Simulation summary

formula  space group  case  functional  remark  result
an extra Ru atom in amorphous Ni55W45  -  relaxed from the largest voids, mean over sites  PBEsol on r2SCAN geometries  not checked against measurements; a learned potential made the glass  solution energy (against bulk Ru) 0.02 eV; solution energy at the easiest hop's saddle (against bulk Ru) 2.48 eV
Ge (germanium)  Fd-3m  Bi_Ge at the (111) extrinsic stacking fault, q = 0, with its own carrier (heavy-doping limit), referenced to the same site in the bulk  PBEsol on rescaled r2SCAN geometries (VASP)  not checked against measurements  site energy (1.2 Å from the fault's middle, in cubic stacking) -0.001 eV; site energy (2.0 Å from the fault's middle, in hexagonal stacking) -0.058 eV; site energy (4.5 Å from the fault's middle, in hexagonal stacking) -0.067 eV